First-principles data

Within a mean-field microkinetic model on optB88-vdW//rev-vdW-DF2 (worse than guessing on published processes), AB-type thermal ALD of Ru on Ru(0001) (A = [RuCl₂(CO)₃]2, B = CH₃OH) (doses: 10 Pa for 2 s then 100 Pa for 10 s, with 5 s purges) (remark: this model missed its lab check; the model has no sink for the precursor's carbon, so any that stays limits growth; unlimited, CVD-like growth from an endless supply of gas) is found to have a net Ru loading per cycle at T = 300 °C of 0.18 atoms/nm² and a net Ru loading per cycle at T = 400 °C of 12 atoms/nm².
thermal ALD of RuSi on Ru/Si-terminated CsCl-type RuSi(110) from [RuCl2(CO)3]2, then SiH4, then H2 (doses: 10 Pa for 2 s then 100 Pa for 10 s then 100 Pa for 10 s, with 5 s purges) was studied in a mean-field microkinetic model on RPBE//rev-vdW-DF2 (worse than guessing on published processes) (remark: this model missed its lab check; growth from the precursor alone may be false; the model has no sink for the precursor's carbon, so any that stays limits growth; some by-products' volatility is assumed; unlimited, CVD-like growth from an endless supply of gas, off the film's composition; the amount may depend on the film's assumed reach), where its net Ru loading per cycle at T = 400 °C equals 35 atoms/nm² and its net Si loading per cycle at T = 400 °C equals 52 atoms/nm².